hexagonal SrMg$_3$ in P6$_3$/mmc / PET-OMat-S (machine-learned potential) / ΔE$_{mix}$ vs. P63/mmc Sr and P63/mmc Mg: -8.284 meV atom⁻¹